[r2SCAN meta-GGA] cubic ScHfFe4 in F-43m, #216: heat of formation = -0.2 eV per atom
[r2SCAN meta-GGA] monoclinic Na3BiCd2O6 in C2/m, #12: heat of formation = -1.5 eV per atom